Formula; Case; Functional; Remark; Result
amorphous SiO2 with 4.1 OH per nm²; "band of the bend of OH bonded to Si (the higher in wavenumber of 2 such; one mode per cell) at the reacting site after the step O-H* + SiMe3(OMe) → O-SiMe2(OMe)* + CH4, 1.5 nm² cell"; r²SCAN+rVV10; "not checked against measurements; one small patch, and a learned potential made the glass; the product may have lower forms"; surface-normal component of the infrared intensity per cell 55 km/mol
β-Si3N4(0001) with 6.0 NH2/nm² and 6.0 NH/nm²; "band of the scissor of NH2 bonded to Hf (mixed with the scissor of NH2 bonded to Hf and Si; 3 modes per cell) at the reacting site before the step N-H* + N-Hf(NH2)3* → (N)2Hf(NH2)2* + NH3 (earlier: HfCl4 binds at N-H and loses Cl as HCl, then NH3 replaces the grafted group's Cl with NH2, releasing HCl (three times)), 1.5 nm² supercell"; DFT (PBEsol); "not checked against measurements; rough, from few k-points"; integrated IR absorption intensity per cell, summed over both in-plane polarisations 82 km/mol